Calculated properties

crystal & space group & system & functional & remark & hole effective mass (harmonic mean over directions) [m_e] \\
\hline
GaAlSc$_2$N$_4$ & Pm & superlattice, 2/2 stacking & DFT (PBEsol) & doubtful & 1.159 \\
BiAlCsH & P3m1 & - & HISS & doubtful & 0.165 \\
Al2NbVO8 & Pmma & 2 + 2 superlattice & BLYP & - & 1.608 \\
SnCs$_2$GeCl$_2$Br$_4$ & Cm & superlattice, 2/2 stacking & DFT (PBEsol) & doubtful: differences from other cells or methods may come from unequal k-meshes, smearings or other settings & 0.099 \\
delafossite GaCuO$_2$ & R$\bar{3}$m & - & hybrid DFT (HSE06) & - & 2.504 \\
rutile-type ZrO$_2$ & - & - & DFT (PBEsol) & - & 1.943 \\
RbKBr$_2$F$_2$ & Cmme & superlattice, 2/2 stacking & DFT (r2SCAN) & doubtful & 2.022 \\
SnAu$_2$Ag$_2$GeO$_4$ & C2 & superlattice, 1/1 stacking & WC & - & 0.484 \\
AlScTe$_3$ & Imm2 & superlattice, 1/1 stacking & DFT (PBEsol) & - & 1.148 \\
BiSbTe$_2$Se$_2$ & C2/m & superlattice, 2/2 stacking & DFT (PBEsol) & doubtful & 0.133 \\
GaAgS$_2$ & P3m1 & - & hybrid DFT (HSE06) & - & 0.528 \\
LaYTa2O8 & P2/c & 2 + 2 superlattice & DFT (PBEsol) & - & 2.140 \\
PtNiO$_4$ & P$\bar{3}$m1 & superlattice, 1/1 stacking & DFT (r2SCAN) & - & 2.421 \\
SrLiCuO2 & P-4m2 & 2 + 2 superlattice & hybrid DFT (HSE06) & doubtful: two programs disagree under PBEsol & 5.880 \\
Ga$_2$Se$_2$S & I4$_1$md & - & DFT (LDA) & - & 0.404 \\
HgZnCdMgSe$_4$ & Pm & superlattice, 2/2 stacking & vdW-DF-C09 & doubtful & 0.223 \\